Calculated properties

At the RPBE//rev-vdW-DF2 level, surface Al(CH3)3 splitting into Al(CH3)2 and CH3, all adsorbed, on Al/Co-terminated CoAl(110) precovered with 6.6 CH3 per nm² (periodic surface cell of 0.91 square nanometres) (remark: this method puts whole depositions too far uphill; the layer rearranges into a higher form than its reference, and a lower one may exist; an adsorbed state may be short-lived) shows a ΔE of reaction with adsorbates at infinite separation of 1.16 eV. At the r²SCAN on HSE06 geometries level, Ga on Hf's site next to Ta on Hf's site in HfZrO4 in Pc (polar orthorhombic phase, Hf and Zr in alternate (001) planes, charge -1, spin 1/2, about C1 symmetry, nucleus: O with 1 Ta at 2.04 Å, 1 Zr at 2.13 Å and 1 Hf at 2.15 Å, 2.04 Å from the atom with the most spin) shows a ¹⁷O quadrupole coupling constant of 2.35 MHz and a spin-up minus spin-down electron count in the atom's Voronoi cell of 0.040 electrons. According to ωB97M-V//ωB97X-D3(BJ), the reactant-side complex (gas-phase protolysis, Ga(CH3)3 + PH3 → Ga(CH3)2(PH2) + CH4) (singlet spin state) (remark: not checked against measurements) has an enthalpy relative to the separated reactants at 298 K of -27.6 kJ/mol. At the r²SCAN+rVV10 level, the reaction Ga(C2H5)2* → GaC2H5* + H* + C2H4(g) (β-hydride elimination; the group's β H atom goes to a surface Ga atom that is three or more bonds from its site) at two bonded surface atoms (Ga-H and P-Ga(C2H5)2) on (110)-oriented GaP surface, otherwise free of adsorbates (computational cell spanning 1.25 nm^2) shows a saddle-point distance R(H···Ga) of the bond formed in the reaction of 1.96 angstrom, a saddle-point distance R(C···H) of the bond broken in the reaction of 1.66 angstrom, a transition-state Ga-C bond length, shorter of the two bonds broken of 2.10 angstrom, a transition-state Ga-C bond length, longer of the two bonds broken of 2.38 angstrom and a transition-state ν_imag (lower bound) of 687 1/cm. According to rev-vdW-DF2//r²SCAN+rVV10, the etch step (*O)SiF3 + HF(g) + NH3(g) → *OH + NH3(g) + SiF4(g) (HF breaking the last Si-O back bond, with NH3 as the proton's relay; once the site has reacted with 2 HF) on α-cristobalite SiO2(101) surface with 4.9 NH2 groups per nm² (lateral cell size: 1.63 nm²) (remark: not checked against measurements; the surface is metastable, as it has a lower form) has an E_coads (both molecules before reaction, negative when bound) of -1.26 eV, a ΔE (separated reactants → separated products) of 0.26 eV, an overall reaction energy at the best site identified (reactants and products both separated) of -0.08 eV and an energy of reaction from infinitely separated reactants to surface-bound products prior to desorption of -0.86 eV. At the r²SCAN+rVV10 level, the etch step PF3(g) → F (on 2 Mo) + PF2 (near the surface, with no covalent bond to it) (PF3 breaking its P-F bond) on monolayer MoS2, with one top S in 16 missing (1.40 nm² cell) (remark: charges from the smooth valence density) shows a Bader charge Q_B (reacting Mo, TS) of 1.23 e, a Bader charge Q_B (reacting P, TS) of 1.95 e and a Bader charge Q_B (reacting F, TS) of -0.74 e. At the r2SCAN level, Y on Si's site in Mo3Si in Pm-3n (remark: not checked against measurements) shows a solution energy of Y relative to bulk Y and bulk Si of 4.55 eV. According to PBEsol on r²SCAN+rVV10 geometries, perovskite-structured BaTiO3 ((001) film coherently strained to LaNiO3, space group P4mm, pseudocubic axes with a ≤ b) (remark: not checked against measurements) has a mean Z*_aa(O) of -3.16 e, a ⟨Z*_bb⟩ of O of -3.16 e and a ⟨Z*_cc⟩ of O of -2.38 e. According to ωB97M-V with measured sublimation enthalpies and rev-vdW-DF2's formation energy of the solid, the reaction RuH2(PF3)4(g) + AlH3(N(CH3)3)(g) → RuAl(s) + N(CH3)3(g) + 4 PF3(g) + 5/2 H2(g) (remark: this method missed its lab check) has a reaction enthalpy at 298 K of 0.83 eV. At the r2SCAN level, In at the Σ17 (530)/[001] STGB of body-centered cubic Mo (Γ = 1/0.87 atoms/nm²) (remark: this method missed its lab check) shows a solute binding energy at the most stable site relative to a substitutional site in bulk Mo, negative if bound of -0.75 eV. According to HSE06 on r²SCAN geometries, an O atom (bonded to 3 In and 1 Zn; to 4 In without the defect; 3.21 Å from the defect) at interstitial H (charge +1; as a hydroxyl; nearest metals In at 2.7 Å, Zn at 2.7 Å, In at 2.8 Å, In at 2.9 Å and In at 3.2 Å) in amorphous oxide of In and Zn in the atomic ratio 5:1 (remark: such values missed their lab check; a learned potential made the glass; includes a lasting rearrangement of the glass) has a ¹⁷O quadrupole coupling constant (C_Q) of 3.77 MHz. At the DD-PBE0 on HSE06 geometries level, the Ru_Ga defect in gallium nitride (charge +2, spin 1/2, about Cs symmetry, nucleus: Ga with 4 N at 1.92 to 2.02 Å, 3.24 Å from the atom with the most spin, mean of 2 alike) shows a ⁶⁹Ga quadrupolar coupling constant C_Q of 27.6 MHz and a spin-up minus spin-down electron count in the atom's Voronoi cell of 0.003 electrons. According to r²SCAN+rVV10, the reaction O-H* + ZnEt2 → O-ZnEt* + C2H6 (first ligand exchange) on OH/H-terminated AlN(10-10) (one OH per surface Al, one H per surface N) (computational cell spanning 0.93 nm^2) has a saddle-point distance R(H···C) of the bond formed in the reaction of 1.44 angstrom, a saddle-point distance R(Zn···O) of the bond formed in the reaction of 2.19 angstrom, a saddle-point distance R(O···H) of the bond broken in the reaction of 1.22 angstrom, a saddle-point distance R(Zn···C) of the bond broken in the reaction of 2.19 angstrom and a transition-state ν_imag (lower bound) of 1137 1/cm. According to r²SCAN+rVV10//rev-vdW-DF2, the reaction Ru(dmbd)(CO)3* → Ru(dmbd)(CO)2* + CO* on Ru(10-15) precovered with 5.9 NH per nm² (1.69 nm² cell, dmbd: 2,3-dimethylbutadiene) (remark: the same calculation in rev-vdW-DF2 missed its lab check on clean surfaces' barriers; the barrier may be far too high, as the path may not begin at the reactant's lowest pose; the layer rearranges into a higher form than its reference, and a lower one may exist; the search may have missed a lower arrangement of the layer; the barrier may be far too high, as the top wasn't joined to the reactant; no saddle, as the path falls straight to the products) has a peak energy of the proposed reaction pathway with respect to the gaseous reactant of -2.97 eV. At the RPBE//r²SCAN+rVV10 level, a neutral Sb atom on As's site in clean GaAs(001)-c(4×4)β, strained by −3.0% in its plane (1.20 nm² simulation cell) (remark: r2SCAN+rVV10 missed its lab check) shows an E_seg(8→1) (negative = favourable) of -0.89 eV, a segregation energy from the eighth atomic layer to the second atomic layer (a fourfold site next to two anions) (negative if favourable) of -0.42 eV, a segregation energy from the eighth atomic layer to the second atomic layer (a threefold site next to one anion) (negative if favourable) of -0.54 eV, an energy of the substituent in layer 4 relative to layer 8 (negative if favourable) of -0.16 eV and an energy of the substituent in layer 6 relative to layer 8 (negative if favourable) of 0.01 eV. At the r²SCAN+rVV10 level, the band of the twist of NH2 bonded to Ru and Si (mixed with the wag of NH2 bonded to Ru and Si; one mode per cell) at the reacting site after the step Ru(chd)(CO)3 → Ru(chd)(CO)2* + CO (chd = 1,3-cyclohexadiene) on β-Si3N4(0001) with 6.0 NH2 and 6.0 NH per nm² (1.5 nm² cell) (remark: the product may have lower forms) shows a contribution of the assigned motion to the band of 55 %.